Computed values

the study of a defect (r2SCAN, along one configuration coordinate) run on Mg3CdS4 [P-43m], arsenic replacing sulfur (As_S) finished: full width at half height of the defect luminescence band at 300 K = 0.40 eV, defect Huang-Rhys factor S = 16.2
optB86b-vdW run on In2SiS3 [P-1] finished: volume = 25.1 A^3/atom
r2SCAN+rVV10 run on SrInBi [P4/nmm] finished: net magnetic moment μ = 0.00 μB per atom
r²SCAN run on BaAg4Ga2 [I4/mmm] finished: net magnetic moment μ = 0.00 μB per atom
r²SCAN run on weberite-type Gd3NbO7 [Cmcm], neutral niobium vacancy (V_Nb), Nb-rich finished: defect formation energy = 14.80 eV
r²SCAN run on ScCoSi [Pnma] finished: spin polarization of the current (negative for minority spin) = 0.00 %, ħω_p (minimum over directions) = 1.14 eV, largest plasma energy ħω_p along any direction = 1.52 eV, ρ × λ = 53.4 10⁻¹⁶ Ω m², ρλ along the best axis = 41.7 10⁻¹⁶ Ω m², worst-axis ρλ product = 71.6 10⁻¹⁶ Ω m²
r²SCAN run on Hf3GeC2 (0001) surface [P63/mmc] finished: surface energy γ = 2.37 J/m^2
r²SCAN run on HfTaSe4 [Pm] finished: mass per unit volume = 7.51 g cm⁻³, decomposition energy (negative if stable) = 136 meV per atom, cohesive energy = 5.18 eV atom⁻¹, density of states at the Fermi level = 0.16 per eV per atom
r²SCAN run on Rb(O2)3 [C2/c] finished: enthalpy of formation = -0.43 eV atom⁻¹
r²SCAN run on Sc15OsMo8O48 [Fmm2] finished: bulk modulus B = 198 GPa
evGW0 from r2SCAN run on Ru2SeS3 [P21] finished: evGW0 direct band gap = 1.15 eV
HSE06 run on aluminum antimonate [Cmmm] finished: calculated minimum direct band gap = 3.94 eV, calculated E_g^SOC = 3.95 eV, mass per unit volume = 5.80 g cm⁻³, decomposition energy (negative if stable) = 8 meV per atom
r2SCAN+rVV10 run on Cs4TlBi3 [Pmm2] finished: net magnetic moment μ = 0.00 μB per atom
r2SCAN+rVV10 run on manganese bismuth telluride [R-3m] finished: frequency of the lowest Γ-point optical mode = 29 cm^-1, highest Γ-point phonon frequency without LO–TO splitting = 157 cm^-1
r²SCAN run on Sr3AlSb3 (001) surface [Cmce] finished: IP = 3.70 eV
r2SCAN+rVV10 run on ScTeSe [Cmcm] finished: mass per unit volume = 5.24 g cm⁻³, decomposition energy (negative if stable) = 67 meV per atom, cohesive energy = 4.55 eV atom⁻¹, density of states at the Fermi level = 0.20 per eV per atom